First-principles data

monoclinic cobalt metavanadate [C2/m, monoclinic], point defect F_{i} (q = 0), periodic cell with 27 atoms by PBEsol (remark: doubtful) => net spin moment of the cell 10 μB
Y2TaNbO8 [C2], Hf substituting for Y (site 1 of 2), 1 in 4 by PW91 => net spin moment of the cell 1 μB, largest spin moment on one atom 0.635 μB
rhombohedral CoNiTi2O6 [R3, rhombohedral], point defect Al_{Co}, 1 out of 4 by PBE => net spin moment of the cell 16 μB, largest spin moment on one atom 2.307 μB
monoclinic magnesium metasilicate [C2/m, monoclinic], point defect Mg_{Si} (q = 0), periodic cell with 30 atoms by BLYP => net spin moment of the cell 2 μB, largest spin moment on one atom 0.481 μB
rhombohedral Li2TaNbO6 [R3, rhombohedral], point defect V_{Li} (q = 0) (site 1 of 2), periodic cell with 40 atoms by PBE => net spin moment of the cell 1 μB, largest spin moment on one atom 0.102 μB
α-lead fluoride [Pnma, orthorhombic], point defect Ga_{Pb}, 1 out of 8 by PBE => net spin moment of the cell 1 μB, largest spin moment on one atom 0.162 μB
WMoS4 [P-6m2], neutral Mo interstitial, 24-atom cell by B3LYP (remark: doubtful) => net spin moment of the cell 0.500 μB, largest spin moment on one atom 0.131 μB
hexagonal Ge3Si3N8 [P-6, hexagonal], point defect Sb_{Ge}, x_Sb = 16.7% by PBE (remark: doubtful) => net spin moment of the cell 0.333 μB, largest spin moment on one atom 0.064 μB
cubic CsRbPdCl6 [F-43m, cubic], point defect Cu_{i} (q = 0), periodic cell with 36 atoms by B3LYP (remark: doubtful) => net spin moment of the cell 1 μB
GaAl5N6 [Cm], C substituting for N (site 2 of 6), 1 in 18 by LDA => net spin moment of the cell 1 μB, largest spin moment on one atom 0.539 μB
Ga2SeS [P-6m2], neutral F interstitial, 32-atom cell by MS2 (remark: doubtful) => net spin moment of the cell 0.222 μB, largest spin moment on one atom 0.025 μB
thallium(I) oxide, point defect N_{O} in a sheet, 1 out of 12 by PBEsol => net spin moment of the cell 1 μB, largest spin moment on one atom 0.470 μB
trigonal InGa3Se2S2 [P3m1, trigonal], point defect Fe_{Ga} (next to 1 In and 3 Se), 1 out of 12 by PBE (remark: doubtful: the moment doesn't fit the electron count, so bands are partly filled on this k-mesh) => net spin moment of the cell 4.102 μB, largest spin moment on one atom 3.133 μB
wurtzite aluminum phosphide [P63mc, hexagonal], point defect P_{i} (q = 0), periodic cell with 36 atoms by PBEsol (remark: doubtful) => net spin moment of the cell 0.500 μB, largest spin moment on one atom 0.063 μB
monoclinic Al4SnO8 [C2/m, monoclinic], point defect Pb_{Al} (6-fold site), x_Pb = 8.33% by PBEsol => net spin moment of the cell 0.926 μB, largest spin moment on one atom 0.130 μB
rhombohedral Mn2SSe [R-3m, rhombohedral], point defect S_{Se} (q = 0), periodic cell with 28 atoms by PBEsol => net spin moment of the cell 0.000 μB, largest spin moment on one atom 4.050 μB